{"compound": "ScBi₂AlO₆", "space_group": "#146", "method": "DFT-LDA", "calculated minimum vertical band gap [eV]": 3.233}
{"compound": "Eu₂CuHg₈", "space_group": "#123", "method": "PBE+U", "maximum spin magnetic moment on a single atom [μ_B]": 6.750}
{"compound": "BiGe2InTe5", "space_group": "P3m1", "method": "optB86b-vdW", "remark": "doubtful: it includes the strain energy of another functional's geometry", "enthalpy of formation [eV/atom]": -0.19}
{"compound": "Cs4Fe2O5", "space_group": "C2/c", "method": "r²SCAN", "maximum spin magnetic moment on a single atom [μ_B]": 3.850}
{"compound": "Y2CoAl8", "space_group": "P4/mmm", "method": "r2SCAN+rVV10", "enthalpy of formation [eV/atom]": -0.46}
{"compound": "BaFe₂ZrO₆", "space_group": "#146", "method": "CHGNet 0.3.0 (machine-learned potential)", "G_Hill [GPa]": 34.17, "E_VRH [GPa]": 92.89, "C11 [GPa]": 221.0, "C12 [GPa]": 108.2, "C13 [GPa]": 65.24, "C33 [GPa]": 128.0}
{"compound": "Li2La2Ti3O10", "space_group": "I4/mmm", "system": "+1% biaxial strain in the (110) plane", "method": "GGA-PBEsol", "strain energy [meV atom⁻¹]": 1.477, "avg. in-plane stress (+ = tension) [GPa]": 2.380}
{"compound": "titanium orthosilicate", "space_group": "#3", "system": "-1.5% uniaxial deformation along [001]", "method": "HSE", "calculated band-gap energy [eV]": 5.78}